Task: estimate the r2SCAN+rVV10//rev-vdW-DF2 result for the reaction Ru(acac)2(CO)2* → Ru(acac)2(CO)* + CO* on Ru(0001) precovered with 5.7 CO per nm² (1.59 nm² cell, acac: acetylacetonate) (remark: the same calculation in rev-vdW-DF2 missed its lab check on clean surfaces' barriers).
Answer: activation barrier from the adsorbed reactant 0.26 eV

Task: estimate the optB88-vdW//rev-vdW-DF2 result for O elimination from cyclo[C(CH2CH3)(O)CHCHCHCH]* to give (EtCp)* + O* on Ir(100) (remark: the same calculation in rev-vdW-DF2 missed its lab check).
Answer: activation barrier from the adsorbed reactant 0.59 eV

Task: estimate the RPBE//rev-vdW-DF2 result for RhCl(CO)2* → RhCl(CO)* + CO* on C2H5-precovered Rh(111) (5.0 C2H5/nm²) (1.01 nm² cell) (remark: the layer rearranges into a higher form than its reference, and a lower one may exist; the saddle has no imaginary mode on a rigid slab).
Answer: activation barrier from the adsorbed reactant 0.10 eV